Simulation summary

With r²SCAN, we obtain for cubic cadmium selenide [#216] (in shear on (111) along [1-10], other stresses relaxed) a length of the most stretched Cd–Se bond at 17.5% shear strain of 2.669 Å, a length of the most stretched Cd–Se bond at 21% shear strain of 2.675 Å, a length of the most stretched Cd–Se bond at 24.5% shear strain of 2.681 Å, a length of the most stretched Cd–Se bond at 28% shear strain of 2.688 Å, a length of the most stretched Cd–Se bond at 31.5% shear strain of 2.697 Å and a length of the most stretched Cd–Se bond at 35% shear strain of 2.707 Å.